Calculated properties

At the r²SCAN level, MoGd₂O₆ [C2/c] (remark: the magnetic order is undecided) shows a magnetic moment of 0.00 μB/atom. According to r²SCAN, Al₂₄CoY₇O₄₈ [C2] has a theoretical band gap of 1.08 eV.